DFT results

compound; symmetry; system; method; remark; surface energy referenced to the bulk and molecular H₂ [J/m²]
SnGe(0001); R3̄m; 21.2 Å film with H-terminated surfaces; PBE+D3(BJ); doubtful: it includes the strain energy of another functional's geometry; 0.597
diamond-cubic Ge(111); Fd3̄m; 13.1 Å film with H-terminated surfaces; r²SCAN; doubtful: it includes the strain energy of another functional's geometry; 0.315
SnSi₃(010); Fmm2; 9.6 Å film with H-terminated surfaces; optB88-vdW; -; 0.311
SnSiGe2; R3m; (11-20) surface, 8.4 Å film, hydrogen-capped; optB86b-vdW; doubtful: it includes the strain energy of another functional's geometry; 0.379